Task: estimate the r2SCAN+rVV10 result for a single Ni adatom on W(110) with both in-plane lattice constants reduced by 3%.
Answer: distance to the nearest W atom (at its lowest site) 2.39 Å, height above the clean surface's outermost atom (at its lowest site) 1.81 Å, Bader charge (at its lowest site) -0.34 e and magnitude of its Hirshfeld spin moment (at its lowest site) 0.00 μB